## Zn$_{4}$SeS$_{3}$ (space group P-43m, No. 215), iridium-for-zinc substitution (IrZn), alloy with ordered site occupancies
DFT (r2SCAN) results
remark: the spin is unsure
μ_Ir in the PAW sphere at defect charge state q = -1: 1.22 μ_B
μ_Ir in the PAW sphere at defect charge state q = -2: 0.66 μ_B